Computed values

r2SCAN meta-GGA predicts that a thin film exposing the (100) face of AuIn₈Bi₂ (ca. 8 Å thick, in the ordered crystal's own setting, outermost In sites occupied by Ga) has a D(E) averaged from about 0.2 eV below to about 0.2 eV above EF of 0.518 states/eV per atom.